Task: estimate the HSE06 result for ordered ZnSe0.5S0.5 (space group P-4m2, no. 115) (remark: doubtful: it includes the strain energy of another functional's geometry).
Answer: energy of mixing ΔE_mix (reference states: ZnSe and ZnS, both in space group F-43m) 9.032 meV per atom